With PBE, we obtain for an ultrathin sheet of ordered SnSe₀.₅S₁.₅ (biaxial strain ε_∥ = +3%) an electron affinity (EA) of 5.4 eV.
Calculations on orthorhombic ZrSi₂O₆ (C222) with r2SCAN (remark: doubtful: it includes the strain energy of another functional's geometry) yield a heat of formation of -3.2 eV per atom.